DFT results

Task: estimate the transition-state theory on ωB97M(2)//PBE0-D3(BJ) result for the gas-phase reaction SnH3Ph → SnH2 + C6H6 (remark: not checked against measurements).
Answer: log10 of the high-pressure-limit rate constant in s⁻¹ at 200 °C -11.3, log10 of the high-pressure-limit rate constant in s⁻¹ at 300 °C -6.9 and log10 of the high-pressure-limit rate constant in s⁻¹ at 400 °C -3.9